First-principles data

rev-vdW-DF2 run on RhI adsorbed on Si-terminated MnP-type RhSi(011) (axes b < a < c) finished: minimum adsorbate–surface Rh–Si distance = 2.20 Å, nearest-neighbor distance from adsorbate Rh to surface Rh = 2.69 Å, minimum adsorbate–surface I–Rh distance = 3.08 Å, intramolecular Rh–I bond length of the adsorbed species = 2.58 Å